Q: What does HSE06 give for an O dangling bond (backed by one Si) near the interface of SiO2 on Si(001) under 1.5% biaxial compression (distance from interface 1 into the amorphous SiO₂: 5.4 Å) (remark: one site in one model; shallow levels aren't counted; a nearby site is lower; a lower state of another sort isn't counted)?
A: The stable charge across the gap of Si is -1 e.